Calculations on tetragonal AgCu intermetallic in P4/mmm, No. 123 with PET-OMAD-S (machine-learned potential) yield a bulk modulus of 131 GPa.